Relaxed structures from a DFT study of Si3H8 adsorbed on Si-terminated TaSi2(10-12) precovered with 7.9 CH3 per nm²

They can include metastable forms and reference structures, such as a clean host or a free molecule. Learned potentials proposed many of the starting structures, and made any amorphous part.

A slab (C12H44Si63Ta27), relaxed in rev-vdW-DF2 with the first 45 atoms held:
146
Lattice="14.3049 0 0 -4.6427 10.6756 0 0 0 27.5" pbc="T T F"
Si 10.787 1.638 6
Si 6.519 2.264 6.038
Si -0.298 5.197 6
Si 9.74 5.822 6.038
Si 2.923 8.755 6
Si -1.344 9.381 6.038
Si 13.721 0.529 6.488
Si 2.636 4.087 6.488
Si 5.857 7.646 6.488
Ta 8.317 0.564 6.88
Si 4.068 1.101 6.86
Ta 11.538 4.123 6.88
Si 7.289 4.66 6.86
Ta 0.454 7.681 6.88
Si 10.509 8.218 6.86
Ta 0.257 3.004 7.31
Ta 3.478 6.563 7.31
Ta 6.698 10.121 7.31
Ta 1.67 0.107 7.74
Ta 4.891 3.665 7.74
Ta 8.112 7.224 7.74
Si 9.069 3.049 7.759
Si -2.015 6.607 7.759
Si 1.205 10.166 7.759
Si 12.182 1.921 8.132
Si 1.098 5.48 8.132
Si 4.319 9.038 8.132
Si 6.761 2.045 8.581
Si 2.493 2.671 8.62
Si 9.981 5.604 8.581
Si 5.714 6.229 8.62
Si -1.103 9.162 8.581
Si 8.935 9.788 8.62
Si 9.695 0.936 9.069
Si -1.389 4.494 9.069
Si 1.831 8.053 9.069
Si 0.042 1.508 9.442
Si 3.263 5.067 9.442
Si 6.483 8.625 9.442
Ta 4.291 0.971 9.461
Ta 7.512 4.53 9.461
Ta 10.733 8.088 9.461
Ta 10.536 3.411 9.891
Ta -0.548 6.97 9.891
Ta 2.672 10.528 9.891
Ta 11.956 0.523 10.335
Si 5.055 3.457 10.322
Ta 0.876 4.088 10.315
Si 8.295 7.036 10.345
Ta 4.09 7.625 10.265
Si -2.815 10.565 10.321
Si 8.172 2.317 10.672
Si 11.392 5.89 10.679
Si 0.326 9.417 10.674
Si 1.696 6.656 11.123
Si 4.914 10.222 11.169
Si 2.664 2.462 11.316
Si 12.778 3.085 11.261
Si 5.928 6 11.287
Si 9.099 9.53 11.262
Si 5.642 1.362 11.679
Si 8.837 4.951 11.755
Si -2.19 8.457 11.789
Ta 0.271 1.371 11.96
Ta 3.5 4.985 11.961
Ta 6.66 8.55 11.968
Si 10.428 1.897 12.138
Si -0.741 5.519 12.113
Si 2.545 9.032 12.188
Ta 3.353 0.201 12.379
Ta 6.518 3.712 12.452
Ta 9.786 7.326 12.541
Ta 7.929 0.902 12.813
Ta 11.13 4.501 12.785
Si 4.283 7.392 12.822
Ta 0.16 8.025 12.789
Si 1.151 4.16 12.938
Si 12.208 0.271 13.079
Si -3.595 9.91 13.185
Si 4.084 2.789 13.318
Si 7.287 6.389 13.324
Si 8.926 3.205 13.459
Si 1.041 10.336 13.622
Si -2.094 6.753 13.733
Si 4.873 9.565 13.742
Si 2.062 6.44 13.774
H 11.85 2.751 14.235
H 9.008 0.486 14.253
Si 0.023 2.526 14.289
H -1.601 4.397 14.345
H 6.412 3.65 14.413
H 3.012 0.183 14.564
Si 6.716 2.032 14.741
C 12.655 3.344 14.709
C -2.506 10.146 14.741
H 10.443 4.898 14.784
C 9.529 7.735 14.825
C 12.04 0.349 15.009
C 9.663 4.094 14.981
H 0.204 8.306 15.012
H 8.685 8.424 14.984
H 5.613 6.046 15.124
C 6.696 6.244 15.148
H 5.346 1.564 15.161
C 3.579 3.054 15.159
H 2.623 3.582 15.211
H -2.078 9.237 15.171
C 0.715 9.304 15.209
H 11.105 0.833 15.332
H 9.261 6.803 15.35
H 10.379 8.15 15.381
H 7.381 9.982 15.356
H 1.549 0.01 15.496
H 12.879 0.848 15.503
H 8.882 4.689 15.473
H 4.35 3.699 15.61
C -1.814 6.626 15.643
C 4.677 9.169 15.612
H 10.106 3.392 15.696
H 7.162 5.428 15.715
C 2.374 6.2 15.654
H 6.876 7.188 15.68
H 3.521 2.132 15.751
H 12.427 3.425 15.783
H -0.907 6.017 15.793
H 1.627 9.046 15.758
H 3.336 5.713 15.861
H 4.929 8.132 15.865
H 3.623 9.349 15.872
H 0.015 9.831 15.874
C 0.632 2.327 16.097
H 1.572 5.587 16.095
H -1.639 7.589 16.141
H 1.596 1.839 16.249
H -2.657 6.135 16.153
H 2.367 7.174 16.163
H 5.281 9.845 16.233
H 0.684 3.328 16.556
H -0.131 1.764 16.659
Si 7.552 2.258 16.947
H 9.007 1.91 17.072
H 7.389 3.647 17.496
H 2.033 10.053 18.026
H 4.863 0.978 18.092
Si 6.33 0.801 18.325
H 6.612 1.051 19.771

A slab (C12H44Si63Ta27), relaxed in rev-vdW-DF2 with the first 45 atoms held:
146
Lattice="14.3049 0 0 -4.6427 10.6756 0 0 0 27.5" pbc="T T F"
Si 10.787 1.638 6
Si 6.519 2.264 6.038
Si -0.298 5.197 6
Si 9.74 5.822 6.038
Si 2.923 8.755 6
Si -1.344 9.381 6.038
Si 13.721 0.529 6.488
Si 2.636 4.087 6.488
Si 5.857 7.646 6.488
Ta 8.317 0.564 6.88
Si 4.068 1.101 6.86
Ta 11.538 4.123 6.88
Si 7.289 4.66 6.86
Ta 0.454 7.681 6.88
Si 10.509 8.218 6.86
Ta 0.257 3.004 7.31
Ta 3.478 6.563 7.31
Ta 6.698 10.121 7.31
Ta 1.67 0.107 7.74
Ta 4.891 3.665 7.74
Ta 8.112 7.224 7.74
Si 9.069 3.049 7.759
Si -2.015 6.607 7.759
Si 1.205 10.166 7.759
Si 12.182 1.921 8.132
Si 1.098 5.48 8.132
Si 4.319 9.038 8.132
Si 6.761 2.045 8.581
Si 2.493 2.671 8.62
Si 9.981 5.604 8.581
Si 5.714 6.229 8.62
Si -1.103 9.162 8.581
Si 8.935 9.788 8.62
Si 9.695 0.936 9.069
Si -1.389 4.494 9.069
Si 1.831 8.053 9.069
Si 0.042 1.508 9.442
Si 3.263 5.067 9.442
Si 6.483 8.625 9.442
Ta 4.291 0.971 9.461
Ta 7.512 4.53 9.461
Ta 10.733 8.088 9.461
Ta 10.536 3.411 9.891
Ta -0.548 6.97 9.891
Ta 2.672 10.528 9.891
Si 5.062 3.463 10.3
Ta 0.872 4.092 10.277
Si 8.304 6.998 10.335
Ta 4.08 7.627 10.258
Si -2.839 10.563 10.291
Ta 11.969 0.533 10.405
Si 8.155 2.33 10.674
Si 11.388 5.854 10.728
Si 0.309 9.429 10.668
Si 12.8 3.128 11.12
Si 1.695 6.643 11.124
Si 2.717 2.491 11.237
Si 5.903 6.008 11.206
Si 4.943 10.244 11.179
Si 9.079 9.6 11.459
Si 5.644 1.381 11.742
Si -2.266 8.491 11.82
Ta 0.355 1.47 11.942
Si 8.911 4.902 11.909
Ta 3.495 4.985 11.951
Ta 6.643 8.486 11.973
Si 10.266 1.924 12.135
Si -0.676 5.45 12.176
Si 2.492 9.004 12.16
Ta 3.308 0.247 12.292
Ta 6.544 3.782 12.357
Ta 9.7 7.327 12.553
Ta 7.889 0.843 12.752
Si 1.214 4.002 12.839
Si 4.262 7.345 12.839
Ta 0.081 7.972 12.765
Ta 11.276 4.342 12.935
Si 12.348 1.192 13.153
Si 4.158 2.8 13.23
Si 7.27 6.31 13.175
Si -3.626 10.023 13.334
Si -2.208 6.747 13.532
Si 0.923 10.309 13.53
Si 8.823 3.098 13.746
Si 1.946 6.382 13.732
Si 4.719 9.537 13.711
Si -0.772 3.205 13.889
H 6.238 4.242 14.491
C 6.525 5.333 14.649
H 7.384 9.912 14.734
C 12.018 0.334 14.829
H 7.578 0.831 14.834
H 5.577 5.808 14.946
C 9.374 7.336 14.856
H -0.296 8.033 14.882
C 6.523 0.413 14.994
C -1.261 7.437 15.039
C 3.68 2.491 15.07
H 11.046 0.642 15.242
H 2.655 2.857 15.226
C 11.3 4.446 15.249
H 8.993 6.37 15.223
H 8.63 8.096 15.15
C -3.528 10.183 15.242
H 3.724 1.438 15.381
H 0.818 0.536 15.482
H 12.809 0.612 15.54
H 5.973 1.238 15.463
H 7.22 5.302 15.498
H 10.279 7.523 15.452
H -2.469 10.081 15.533
H 10.467 5.086 15.57
C 2.263 6.03 15.592
H -1.886 8.128 15.617
C 4.735 9.135 15.6
C -0.291 3.054 15.735
H 4.354 3.081 15.714
C 8.632 3.09 15.662
H 11.162 3.463 15.723
H -2.103 4.875 15.706
H 3.088 5.32 15.747
H -0.946 6.604 15.682
H 2.061 10.295 15.735
H 0.631 2.468 15.846
H 5.564 8.449 15.838
H 10.172 9.486 15.834
H 7.593 2.833 15.912
H 3.792 8.643 15.884
H 9.284 2.303 16.072
H -0.096 4.057 16.143
H 1.359 5.62 16.067
H 2.508 6.972 16.108
H 8.895 4.027 16.167
H 4.845 10.043 16.21
H -1.082 2.601 16.35
H -0.275 10.012 16.76
H 5.872 2.702 17.67
H 1.999 1.832 17.805
H 4.283 4.436 18.241
Si -0.681 10.04 18.199
H -1.689 8.96 18.422
Si 3.112 1.483 18.741
Si 4.817 3.102 18.651
H 0.53 9.746 19.025
H 5.463 3.231 19.991
H 2.551 1.448 20.128

A slab (C12H44Si63Ta27), relaxed in rev-vdW-DF2 with the first 45 atoms held:
146
Lattice="14.3049 0 0 -4.6427 10.6756 0 0 0 27.5" pbc="T T F"
Si 10.787 1.638 6
Si 6.519 2.264 6.038
Si -0.298 5.197 6
Si 9.74 5.822 6.038
Si 2.923 8.755 6
Si -1.344 9.381 6.038
Si 13.721 0.529 6.488
Si 2.636 4.087 6.488
Si 5.857 7.646 6.488
Ta 8.317 0.564 6.88
Si 4.068 1.101 6.86
Ta 11.538 4.123 6.88
Si 7.289 4.66 6.86
Ta 0.454 7.681 6.88
Si 10.509 8.218 6.86
Ta 0.257 3.004 7.31
Ta 3.478 6.563 7.31
Ta 6.698 10.121 7.31
Ta 1.67 0.107 7.74
Ta 4.891 3.665 7.74
Ta 8.112 7.224 7.74
Si 9.069 3.049 7.759
Si -2.015 6.607 7.759
Si 1.205 10.166 7.759
Si 12.182 1.921 8.132
Si 1.098 5.48 8.132
Si 4.319 9.038 8.132
Si 6.761 2.045 8.581
Si 2.493 2.671 8.62
Si 9.981 5.604 8.581
Si 5.714 6.229 8.62
Si -1.103 9.162 8.581
Si 8.935 9.788 8.62
Si 9.695 0.936 9.069
Si -1.389 4.494 9.069
Si 1.831 8.053 9.069
Si 0.042 1.508 9.442
Si 3.263 5.067 9.442
Si 6.483 8.625 9.442
Ta 4.291 0.971 9.461
Ta 7.512 4.53 9.461
Ta 10.733 8.088 9.461
Ta 10.536 3.411 9.891
Ta -0.548 6.97 9.891
Ta 2.672 10.528 9.891
Si 5.068 3.48 10.304
Ta 0.875 4.092 10.276
Si 8.275 7.017 10.315
Ta 4.065 7.618 10.252
Si -2.834 10.553 10.297
Ta 11.968 0.531 10.395
Si 8.146 2.329 10.666
Si 11.406 5.868 10.715
Si 0.313 9.411 10.688
Si 12.812 3.125 11.098
Si 1.681 6.645 11.136
Si 2.712 2.487 11.238
Si 5.918 6.03 11.246
Si 4.942 10.209 11.167
Si 9.088 9.604 11.413
Si 5.67 1.402 11.724
Si 8.858 4.937 11.796
Ta 3.491 4.978 11.942
Si -2.23 8.464 11.915
Ta 0.346 1.471 11.956
Ta 6.665 8.457 11.982
Si 10.275 1.87 12.057
Si -0.713 5.513 12.216
Si 2.517 8.999 12.208
Ta 3.32 0.251 12.291
Ta 6.532 3.804 12.393
Ta 9.741 7.31 12.398
Ta 7.921 0.84 12.761
Si 1.155 4.018 12.841
Ta 11.21 4.319 12.794
Si 4.269 7.341 12.831
Ta 0.117 8.004 12.91
Si 12.34 1.201 13.149
Si 4.135 2.79 13.231
Si -3.632 10.01 13.309
Si 7.404 6.41 13.407
Si 8.849 3.123 13.54
Si 0.942 10.389 13.497
Si 2 6.332 13.727
Si 4.761 9.541 13.72
Si -2.267 6.678 13.753
Si -0.871 3.267 13.891
H 6.035 4.224 14.415
H 9.582 7.697 14.562
C 6.441 5.262 14.654
H 7.422 9.946 14.747
C 12.016 0.367 14.841
H 7.58 0.909 14.845
C 8.706 7.031 14.775
H 10.829 4.316 14.903
C 6.508 0.516 14.97
C 3.577 2.407 15.041
H 5.52 5.79 14.951
C 9.879 3.696 15.051
H 11.028 0.632 15.245
H 2.55 2.78 15.171
C 0.271 8.168 15.234
C -3.615 9.954 15.226
H 3.583 1.336 15.294
H 8.031 7.698 15.336
H 5.957 1.376 15.369
H 9.083 6.251 15.444
H 7.075 5.088 15.535
C 2.423 5.901 15.547
H 0.955 0.317 15.581
H 12.793 0.683 15.552
H 10.221 2.799 15.589
H 3.253 5.18 15.564
H 1.25 8.521 15.592
H -0.481 8.886 15.606
C 4.717 9.114 15.605
H -2.64 9.559 15.553
H 9.284 4.317 15.735
C -2.344 6.654 15.674
H 9.896 9.366 15.706
H 1.995 10.424 15.747
H 4.229 2.932 15.76
C -0.531 3.158 15.773
H 0.093 7.218 15.754
H 5.485 8.367 15.861
H 3.734 8.692 15.864
H 0.238 2.41 16.018
H -1.579 5.947 16.03
H 10.985 6.286 16.017
H -0.17 4.137 16.127
H 1.562 5.454 16.066
H 2.722 6.797 16.11
H -2.153 7.619 16.156
H 4.875 10.009 16.226
H 12.857 2.918 16.332
H 4.357 0.316 17.284
H 8.105 1.373 17.536
H 6.452 3.138 17.46
H 2.504 8.571 17.944
Si 6.924 1.954 18.248
Si 5.21 0.362 18.511
H 0.377 7.859 18.887
Si 1.444 8.903 18.941
H 7.382 2.435 19.586
H 4.339 0.787 19.652
H 2.066 8.891 20.3

A slab (C12H44Si63Ta27), relaxed in rev-vdW-DF2 with the first 45 atoms held:
146
Lattice="14.3049 0 0 -4.6427 10.6756 0 0 0 27.5" pbc="T T F"
Si 10.787 1.638 6
Si 6.519 2.264 6.038
Si -0.298 5.197 6
Si 9.74 5.822 6.038
Si 2.923 8.755 6
Si -1.344 9.381 6.038
Si 13.721 0.529 6.488
Si 2.636 4.087 6.488
Si 5.857 7.646 6.488
Ta 8.317 0.564 6.88
Si 4.068 1.101 6.86
Ta 11.538 4.123 6.88
Si 7.289 4.66 6.86
Ta 0.454 7.681 6.88
Si 10.509 8.218 6.86
Ta 0.257 3.004 7.31
Ta 3.478 6.563 7.31
Ta 6.698 10.121 7.31
Ta 1.67 0.107 7.74
Ta 4.891 3.665 7.74
Ta 8.112 7.224 7.74
Si 9.069 3.049 7.759
Si -2.015 6.607 7.759
Si 1.205 10.166 7.759
Si 12.182 1.921 8.132
Si 1.098 5.48 8.132
Si 4.319 9.038 8.132
Si 6.761 2.045 8.581
Si 2.493 2.671 8.62
Si 9.981 5.604 8.581
Si 5.714 6.229 8.62
Si -1.103 9.162 8.581
Si 8.935 9.788 8.62
Si 9.695 0.936 9.069
Si -1.389 4.494 9.069
Si 1.831 8.053 9.069
Si 0.042 1.508 9.442
Si 3.263 5.067 9.442
Si 6.483 8.625 9.442
Ta 4.291 0.971 9.461
Ta 7.512 4.53 9.461
Ta 10.733 8.088 9.461
Ta 10.536 3.411 9.891
Ta -0.548 6.97 9.891
Ta 2.672 10.528 9.891
Ta 4.07 7.618 10.243
Si 5.069 3.478 10.302
Ta 0.871 4.089 10.276
Si 8.281 7.004 10.325
Si -2.837 10.57 10.287
Ta 11.966 0.538 10.405
Si 8.156 2.331 10.676
Si 11.394 5.848 10.724
Si 0.317 9.431 10.667
Si 12.799 3.123 11.116
Si 1.691 6.64 11.12
Si 2.714 2.489 11.236
Si 4.949 10.227 11.176
Si 5.926 6.031 11.259
Si 9.081 9.613 11.428
Si 5.656 1.387 11.745
Si -2.226 8.489 11.767
Si 8.889 4.925 11.907
Ta 3.499 4.988 11.947
Ta 0.35 1.459 11.953
Ta 6.665 8.462 11.984
Si 10.256 1.94 12.127
Si -0.677 5.449 12.188
Si 2.496 9.003 12.156
Ta 3.308 0.246 12.293
Ta 6.543 3.786 12.37
Ta 9.745 7.335 12.407
Ta 7.901 0.835 12.755
Si 1.221 4.008 12.834
Si 4.251 7.35 12.819
Ta 0.085 7.97 12.766
Ta 11.285 4.341 12.941
Si 12.323 1.233 13.161
Si 4.151 2.792 13.228
Si -3.634 9.984 13.317
Si 7.398 6.425 13.436
Si -2.222 6.778 13.524
Si 0.926 10.313 13.532
Si 8.808 3.117 13.743
Si 1.948 6.381 13.725
Si 4.753 9.525 13.713
Si -0.748 3.202 13.894
H 6.102 4.208 14.413
C 6.369 5.295 14.635
H 9.642 7.576 14.594
H 7.595 0.812 14.841
H 5.382 5.751 14.808
C 8.721 6.974 14.805
C 11.881 0.484 14.867
H -0.221 7.966 14.86
H 7.35 10.064 14.877
C 6.53 0.417 14.996
C -1.26 7.499 15.014
H 10.84 0.732 15.118
C 3.667 2.512 15.072
H 2.606 2.767 15.199
C -3.748 9.95 15.241
C 11.359 4.449 15.261
H 3.815 1.479 15.418
H 9.061 6.14 15.43
H 8.105 7.667 15.402
H 5.991 1.257 15.451
H -1.814 8.291 15.527
H 9.636 10.461 15.55
H 12.534 0.907 15.644
H 10.565 5.117 15.626
H 6.921 5.208 15.581
C 2.231 6.04 15.592
C 4.715 9.1 15.6
H -2.901 10.539 15.629
C -0.222 2.963 15.72
C 8.628 3.135 15.66
H 4.264 3.19 15.706
H 11.191 3.468 15.731
H -2.014 4.836 15.698
H -1.045 6.68 15.717
H -3.738 8.962 15.719
H 2.047 10.304 15.747
H 0.49 2.127 15.779
H 2.946 5.224 15.771
H 5.468 8.332 15.84
H 7.594 2.868 15.917
H 3.726 8.702 15.87
H 9.292 2.365 16.084
H 0.292 3.867 16.081
H 8.878 4.084 16.15
H 1.277 5.784 16.081
H 2.613 6.952 16.077
H 4.907 9.987 16.222
H -1.064 2.767 16.396
H -0.411 10.083 16.671
H 5.917 2.646 17.601
H 2.019 1.974 17.855
Si -0.767 10.085 18.123
H 4.456 4.451 18.285
H -1.813 9.042 18.35
Si 4.926 3.075 18.635
Si 3.142 1.548 18.747
H 0.457 9.713 18.898
H 5.63 3.124 19.951
H 2.625 1.508 20.151

A slab (C12H44Si63Ta27), relaxed in rev-vdW-DF2 with the first 45 atoms held:
146
Lattice="14.3049 0 0 -4.6427 10.6756 0 0 0 27.5" pbc="T T F"
Si 10.787 1.638 6
Si 6.519 2.264 6.038
Si -0.298 5.197 6
Si 9.74 5.822 6.038
Si 2.923 8.755 6
Si -1.344 9.381 6.038
Si 13.721 0.529 6.488
Si 2.636 4.087 6.488
Si 5.857 7.646 6.488
Ta 8.317 0.564 6.88
Si 4.068 1.101 6.86
Ta 11.538 4.123 6.88
Si 7.289 4.66 6.86
Ta 0.454 7.681 6.88
Si 10.509 8.218 6.86
Ta 0.257 3.004 7.31
Ta 3.478 6.563 7.31
Ta 6.698 10.121 7.31
Ta 1.67 0.107 7.74
Ta 4.891 3.665 7.74
Ta 8.112 7.224 7.74
Si 9.069 3.049 7.759
Si -2.015 6.607 7.759
Si 1.205 10.166 7.759
Si 12.182 1.921 8.132
Si 1.098 5.48 8.132
Si 4.319 9.038 8.132
Si 6.761 2.045 8.581
Si 2.493 2.671 8.62
Si 9.981 5.604 8.581
Si 5.714 6.229 8.62
Si -1.103 9.162 8.581
Si 8.935 9.788 8.62
Si 9.695 0.936 9.069
Si -1.389 4.494 9.069
Si 1.831 8.053 9.069
Si 0.042 1.508 9.442
Si 3.263 5.067 9.442
Si 6.483 8.625 9.442
Ta 4.291 0.971 9.461
Ta 7.512 4.53 9.461
Ta 10.733 8.088 9.461
Ta 10.536 3.411 9.891
Ta -0.548 6.97 9.891
Ta 2.672 10.528 9.891
Ta 11.955 0.522 10.335
Si 5.053 3.455 10.319
Ta 0.876 4.088 10.315
Si 8.295 7.036 10.344
Ta 4.089 7.625 10.261
Si -2.814 10.564 10.321
Si 8.172 2.315 10.675
Si 11.393 5.889 10.681
Si 0.327 9.418 10.675
Si 1.696 6.657 11.123
Si 4.914 10.224 11.17
Si 2.666 2.461 11.312
Si 12.778 3.085 11.263
Si 5.927 6.001 11.28
Si 9.101 9.529 11.26
Si 5.646 1.36 11.684
Si 8.839 4.951 11.757
Si -2.19 8.457 11.79
Ta 0.275 1.371 11.959
Ta 3.498 4.982 11.96
Ta 6.659 8.551 11.965
Si 10.427 1.903 12.137
Si -0.739 5.519 12.113
Si 2.548 9.031 12.194
Ta 3.354 0.201 12.378
Ta 6.517 3.716 12.443
Ta 9.785 7.326 12.542
Ta 7.938 0.905 12.824
Ta 11.13 4.501 12.789
Si 4.285 7.38 12.812
Ta 0.161 8.027 12.79
Si 1.15 4.152 12.936
Si 12.229 0.282 13.063
Si -3.592 9.909 13.186
Si 4.083 2.786 13.318
Si 7.281 6.388 13.319
Si 8.923 3.207 13.466
Si 1.048 10.337 13.632
Si -2.095 6.752 13.731
Si 4.862 9.546 13.738
Si 2.054 6.433 13.771
H 11.844 2.749 14.248
H 9.038 0.472 14.252
Si 0.019 2.52 14.287
H -1.601 4.394 14.344
H 6.39 3.668 14.385
H 3.01 0.187 14.567
Si 6.695 2.039 14.728
C 12.654 3.342 14.713
C -2.502 10.143 14.743
H 10.449 4.864 14.821
C 9.531 7.722 14.827
C 12.035 0.338 14.986
H 5.303 1.52 15.021
C 9.65 4.078 15.003
H 8.686 8.409 14.991
H 5.611 6.024 15.117
C 6.683 6.274 15.139
H 0.248 8.337 15.069
C 3.581 3.063 15.157
H 2.622 3.583 15.213
H -2.067 9.235 15.167
C 0.752 9.336 15.246
H 11.057 0.739 15.292
H 9.264 6.788 15.349
H 7.456 9.97 15.327
H 10.38 8.137 15.384
H 1.552 -0.001 15.503
H 12.814 0.904 15.504
H 8.871 4.68 15.487
H 4.349 3.718 15.6
C -1.803 6.629 15.639
H 6.817 7.24 15.645
C 4.67 9.108 15.6
H 10.073 3.359 15.716
H 7.185 5.499 15.731
C 2.354 6.19 15.652
H 3.536 2.145 15.758
H 12.432 3.43 15.788
H -0.898 6.017 15.786
H 4.67 8.026 15.778
H 1.682 9.098 15.775
H 3.327 5.73 15.87
H 3.714 9.526 15.948
H 0.064 9.876 15.914
C 0.632 2.311 16.092
H 1.565 5.548 16.076
H -1.623 7.592 16.136
H 1.605 1.838 16.235
H -2.645 6.14 16.153
H 2.308 7.159 16.168
H 5.466 9.558 16.21
H -0.119 1.726 16.647
H 0.667 3.307 16.563
Si 7.175 2.502 17.018
H 10.218 1.498 17.327
H 7.412 3.964 17.255
H 5.93 2.161 17.787
Si 8.94 1.392 18.098
H 3.996 10.62 18.305
H 9.162 2.022 19.436

A slab (C12H44Si63Ta27), relaxed in rev-vdW-DF2 with the first 45 atoms held:
146
Lattice="14.3049 0 0 -4.6427 10.6756 0 0 0 27.5" pbc="T T F"
Si 10.787 1.638 6
Si 6.519 2.264 6.038
Si -0.298 5.197 6
Si 9.74 5.822 6.038
Si 2.923 8.755 6
Si -1.344 9.381 6.038
Si 13.721 0.529 6.488
Si 2.636 4.087 6.488
Si 5.857 7.646 6.488
Ta 8.317 0.564 6.88
Si 4.068 1.101 6.86
Ta 11.538 4.123 6.88
Si 7.289 4.66 6.86
Ta 0.454 7.681 6.88
Si 10.509 8.218 6.86
Ta 0.257 3.004 7.31
Ta 3.478 6.563 7.31
Ta 6.698 10.121 7.31
Ta 1.67 0.107 7.74
Ta 4.891 3.665 7.74
Ta 8.112 7.224 7.74
Si 9.069 3.049 7.759
Si -2.015 6.607 7.759
Si 1.205 10.166 7.759
Si 12.182 1.921 8.132
Si 1.098 5.48 8.132
Si 4.319 9.038 8.132
Si 6.761 2.045 8.581
Si 2.493 2.671 8.62
Si 9.981 5.604 8.581
Si 5.714 6.229 8.62
Si -1.103 9.162 8.581
Si 8.935 9.788 8.62
Si 9.695 0.936 9.069
Si -1.389 4.494 9.069
Si 1.831 8.053 9.069
Si 0.042 1.508 9.442
Si 3.263 5.067 9.442
Si 6.483 8.625 9.442
Ta 4.291 0.971 9.461
Ta 7.512 4.53 9.461
Ta 10.733 8.088 9.461
Ta 10.536 3.411 9.891
Ta -0.548 6.97 9.891
Ta 2.672 10.528 9.891
Ta 11.935 0.517 10.31
Si 5.071 3.461 10.335
Ta 0.876 4.063 10.34
Si 8.289 7.013 10.34
Ta 4.083 7.636 10.273
Si -2.81 10.565 10.309
Si 8.143 2.341 10.679
Si 11.36 5.89 10.669
Si 0.317 9.401 10.697
Si 1.701 6.655 11.141
Si 9.136 9.58 11.091
Si 12.798 3.077 11.169
Si 4.949 10.229 11.167
Si 5.912 6.039 11.316
Si 2.633 2.433 11.357
Si -2.171 8.448 11.699
Si 5.626 1.383 11.755
Si 8.818 4.922 11.826
Ta 3.508 4.987 11.946
Ta 0.203 1.305 12.031
Ta 6.739 8.578 11.995
Si 10.281 1.906 12.133
Si -0.76 5.447 12.075
Si 2.494 9.039 12.117
Ta 3.339 0.165 12.391
Ta 6.522 3.766 12.513
Ta 9.746 7.376 12.486
Ta 7.908 0.849 12.725
Ta 11.14 4.485 12.763
Si 4.276 7.482 12.845
Ta 0.145 7.943 12.875
Si 1.218 4.345 12.963
Si -3.552 9.796 13.247
Si 4.112 2.8 13.311
Si 7.276 6.362 13.33
Si 12.261 1.972 13.401
Si -2.11 6.802 13.57
Si 8.426 9.598 13.735
Si 4.943 9.709 13.737
Si 0.957 10.289 13.674
Si 8.924 3.107 13.753
Si 2.193 6.463 13.826
H 12.19 3.67 14.038
H 0.716 2.068 14.154
C 0.65 3.178 14.349
H 9.501 7.191 14.372
H -0.374 3.436 14.642
H -1.489 10.663 14.599
H 7.51 1.245 14.716
C 6.25 3.952 14.801
Si 10.091 5.705 14.776
C -2.467 10.121 14.79
C 6.669 0.535 14.98
H 5.369 4.56 15.047
C 6.697 6.801 15.105
H 2.684 1.984 15.235
C 3.621 2.538 15.154
H 1.292 3.33 15.226
H 5.608 6.672 15.173
H -0.048 7.943 15.171
H 6.915 7.86 15.238
C 0.578 8.862 15.156
C 12.095 1.599 15.278
H 6.096 2.976 15.271
H 7.093 4.398 15.334
H 8.763 5.279 15.341
H -2.177 9.196 15.304
H 1.634 0.115 15.475
H 11.476 0.719 15.485
H 6.022 1.201 15.563
H 13.087 1.44 15.721
H 4.376 1.956 15.695
C 9.103 2.763 15.654
H 3.51 3.499 15.673
H 3.655 5.678 15.727
C 2.657 6.135 15.664
H 1.522 8.624 15.651
C 4.861 9.504 15.662
C 8.633 9.499 15.664
H 2.469 10.48 15.662
H 9.487 1.743 15.776
H 11.643 2.47 15.762
H 0.014 9.574 15.781
H -0.294 5.553 15.936
H 7.174 6.24 15.916
H 9.03 8.508 15.921
H 4.062 8.789 15.913
H 9.348 10.248 16.029
H 1.931 5.463 16.145
H 5.78 9.12 16.116
H 4.618 10.464 16.139
H 8.137 2.829 16.172
H 9.801 3.446 16.157
H 7.696 9.654 16.211
H 2.679 7.061 16.259
Si 11.107 6.425 16.802
H -2.961 7.905 16.88
Si -1.142 5.368 17.154
H -1.312 3.897 17.371
H 10.197 6.093 17.953
H -0.394 5.923 18.326
